DFT results

[PBEsol] KNa3H4 in Pm-3m: ΘD (elastic) = 437.1 K
[r2SCAN] Ti3Ru4Al in Pmmm: ΘD (elastic) = 503.9 K
[PBEsol] In3BNP3 in Cm: ΘD (elastic) = 372.7 K
[r2SCAN] Na2LaSbS4 in P2/m: ΘD (elastic) = 304.4 K